Calculated properties

orthorhombic NaCoF3 (space group Pnma) | r²SCAN+U | formation energy: -2.63 eV/atom
orthorhombic SrCaHg (space group Pnma) | hybrid DFT (HSE06) | volume: 36.1 Å³/atom
CuGaSi2P4 (space group Pmn21) | DFT (r2SCAN) | density: 3.54 g/cm³ | cohesive energy: 4.03 eV/atom
tetragonal ScTaSn (space group I4/mmm) | DFT (r2SCAN) (remark: the magnetic order is undecided) | magnetic moment: 0.07 μB/atom
ZrRuSi (space group P-62m) | r²SCAN+rVV10 | magnetic moment: 0.00 μB/atom
monoclinic KBeAs (space group C2/m) | DFT (r2SCAN) | magnetic moment: 0.00 μB/atom
YNiAl2 (space group Cmcm) | DFT (r2SCAN) | formation energy: -0.68 eV/atom
tetragonal Na11Te4F3 (space group I4mm) | DFT (r2SCAN) | density: 3.36 g/cm³ | energy above competing phases: 46 meV/atom | cohesive energy: 3.00 eV/atom
cubic bismuth orthogermanate (space group I-43d) | DFT (r2SCAN) | density: 7.06 g/cm³ | energy above competing phases: -25 meV/atom | cohesive energy: 4.49 eV/atom [lab value: density 7.13 g/cm³ (undoped)]
L-Mg2NF | the Wannier-Mott model (on r²SCAN's masses and permittivity) | radius of the exciton by the Wannier-Mott model: 7.0 Å | binding energy of the exciton by the Wannier-Mott model: 0.299 eV
AgHgTaSe4 (space group I-4) | hybrid DFT (HSE06) | volume: 30.2 Å³/atom
tetragonal KF3 (space group I4/mcm) | r²SCAN+rVV10 | static dielectric constant: 6.5